orthorhombic Ba2SiO4 (Pnma, No. 62) was studied in the Bethe-Salpeter equation for an X-ray absorption spectrum (on r2SCAN's bands) (remark: at one of O's 3 sites), where its X-ray absorption cross section at the first maximum of the oxygen K edge from the Bethe–Salpeter equation equals 2.31 Mb. monoclinic W2SnO8 (C2/c, No. 15) was studied in the Bethe-Salpeter equation for an X-ray absorption spectrum (on r2SCAN's bands) (remark: at one of O's 4 sites), where its X-ray absorption cross section at the first maximum of the oxygen K edge from the Bethe–Salpeter equation equals 1.65 Mb. Within the Bethe-Salpeter equation for an X-ray absorption spectrum (on r2SCAN's bands), monoclinic TaTmO4 (P2/c, No. 13) (element: O, site: O2) is found to have a X-ray absorption cross section at the first maximum of the oxygen K edge from the Bethe–Salpeter equation of 1.35 Mb. Within the Bethe-Salpeter equation for an X-ray absorption spectrum (on r2SCAN's bands), tetragonal BiAgOS (P4/nmm, No. 129) is found to have a X-ray absorption cross section at the first maximum of the oxygen K edge from the Bethe–Salpeter equation of 2.56 Mb. Within the Bethe-Salpeter equation for an X-ray absorption spectrum (on r2SCAN's bands), cubic Mg6GeO8 (Fm-3m, No. 225) is found to have a X-ray absorption cross section at the first maximum of the oxygen K edge from the Bethe–Salpeter equation of 0.87 Mb. ZnMoO4 (P2/c) was studied in the Bethe-Salpeter equation for an X-ray absorption spectrum (on r2SCAN's bands) (remark: at one of O's 2 sites), where its X-ray absorption cross section at the first maximum of the oxygen K edge from the Bethe–Salpeter equation equals 3.11 Mb. rhombohedral BaTl2O2 (R-3m, No. 166) was studied in the Bethe-Salpeter equation for an X-ray absorption spectrum (on r2SCAN's bands), where its X-ray absorption cross section at the first maximum of the oxygen K edge from the Bethe–Salpeter equation equals 2.49 Mb. RbGeIO6 (P312) was studied in the Bethe-Salpeter equation for an X-ray absorption spectrum (on r2SCAN's bands), where its X-ray absorption cross section at the first maximum of the oxygen K edge from the Bethe–Salpeter equation equals 2.33 Mb.